At the r²SCAN+rVV10 with HSE06 band edges level, N on S's site in BaTeS3 (Pnma) (site 8d at 0.12 0.51 0.84, in the growth that favours it most) shows a defect formation energy at mid-gap of 3.49 eV. According to r²SCAN with HSE06 band edges, O_F in ZnPtF6 (R-3) has a zero-phonon transition energy for hole capture by the q = -1 defect of 3.17 eV, a lattice reorganization energy λ (h⁺ capture, initial q = -1) of 0.67 eV, a mean phonon energy ħω for hole capture at q = -1 of 53 meV, a Huang–Rhys factor (lower bound) for hole capture in the -1 charge state of 12.7, a classical hole capture barrier (q = -1) of 2.33 eV and a peak photon energy emitted if hole capture by the -1 charge state is radiative of 2.50 eV. At the r²SCAN+U level, the (110) surface of V2SiO4 (Pnma) (ending in 2 O over SiO, O, V and 2 V) shows a surface formation energy of 1.66 J m-2. At the DFT-HSE06 level, the (100) face of beta-bismuth iron oxide (terminated by 2 O over Bi, from the bulk band edges) shows an electron affinity (EA) of 3.46 eV.